Computed values

PBEsol predicts that GeSi2 (Cm, no. 8) has a unit-cell parameter a of 6.741 angstrom, a lattice constant b of 11.68 angstrom and a lattice parameter c of 6.738 angstrom.